First-principles data

At the HSE06-D3(BJ)//r2SCAN+rVV10 with a CCSD(T) cluster correction level, the etch step (*O)3TiF + HF(g) + H2O(g) → (*O)2TiF2···*OH + H2O(g) (HF adding across the Ti-O back bond, with H2O as the proton's relay; Ti in place of the reacting Si atom) on hydroxylated α-cristobalite SiO2(101) (4.9 OH/nm², single silanols) (computational cell spanning 1.63 nm² in the surface plane) (remark: not checked against measurements; a better way to the gas may need less) shows a desorption energy of the gas-phase product of 0.74 eV.